rev-vdW-DF2//r²SCAN+rVV10 gives the etch step *OH + *OH → *O + H2O(g) (H2O forming from OH and a neighbouring OH; once the site has reacted with 2 HCl) on adsorbate-free MgO(100) (in-plane cell area of 1.41 nm²) (remark: not checked against measurements; a higher saddle may lie on the way; the initial surface may have a lower form; the saddle covers only a later part of the step) a reaction barrier of 2.02 eV.

r²SCAN+rVV10 gives Pb-alloyed RP Sr3Ti2O7 (1 Sr → Pb per 2 f.u.) (P1 space group, no applied stress) (remark: not checked against measurements) a normalized projection of the VBM onto O atoms of 0.64, a normalized projection of the VBM onto Pb atoms of 0.32 and a normalized projection of the CBM onto Ti atoms of 0.95.

HISS + transition-state theory with r²SCAN prefactors predicts that oxygen vacancy in amorphous In–Ga–Zn–O (In:Ga:Zn = 2:3:1) (174-atom supercell, sample 1) (remark: a learned potential made the glass; not checked against measurements) has an activation energy of the defect's diffusivity at charge +2, 100 to 400 °C of 1.63 eV and a log₁₀(D₀ / cm² s⁻¹) for charge state +2, 100–400 °C of -0.8.

PBEsol ΔSCF on r²SCAN+rVV10 geometries predicts that a Ge atom (in Cl3GeH2HfO3; bonded to 3 O, and to O of the surface) of the adsorbed product of the step Ge-O-H* + HfCl4 → Ge-O-HfCl3* + HCl (earlier: GeCl4 binds at O-H and loses Cl as HCl, then H2O replaces the grafted group's Cl with OH, releasing HCl (three times)) on α-cristobalite SiO2(101) with 4.9 single silanols per nm² (coverage 0.61 per nm²) (remark: not checked against measurements; a 3p hole stands in for the 3d one; the product may have lower forms) has a Ge 3d5/2 binding energy shift relative to Ge bonded to 4 Cl in gas-phase GeCl4 of -1.57 eV.